Computed values

HISS run on cesium gold germanide (Cs₃AuGe₄) [Pmmn], (100) face, film 14.2 angstroms in thickness finished: calculated smallest valence-to-conduction band gap at the same k-point = 1.014 eV
HISS run on CaAg2GeF8 [Cmmm], (010) surface, 7.6 Å film finished: calculated smallest valence-to-conduction band gap at the same k-point = 5.090 eV
sX-LDA run on BeZn2SSe2 [Imm2] finished: calculated smallest valence-to-conduction band gap at the same k-point = 2.883 eV
HSE12s run on silver manganese oxide (AgMnO₄) [P2₁/c], (010) face, film 4.2 angstroms in thickness finished: calculated smallest valence-to-conduction band gap at the same k-point = 2.359 eV
HSEsol+SOC run on cesium iridium fluoride (Cs₃IrF₆) [C2/m] finished: calculated smallest valence-to-conduction band gap at the same k-point = 3.965 eV
HSE12s run on Al5P2As2Sb [Cm] finished: calculated smallest valence-to-conduction band gap at the same k-point = 1.589 eV
HSE06 run on CdInPSe [R3m] finished: calculated smallest valence-to-conduction band gap at the same k-point = 1.297 eV, m_h* (harmonic average over directions) = 0.209 m_e
HSE06 run on copper oxide (Cu₂O) [P4₃2₁2], (101) face, film 7.0 angstroms in thickness (remark: doubtful: the cells may differ in a second way, such as a distortion that only some of them made, so their differences needn't come from the stated change) finished: calculated smallest valence-to-conduction band gap at the same k-point = 1.915 eV [experiment: bulk Cu2O (Pn-3m): band gap = 2.17 eV]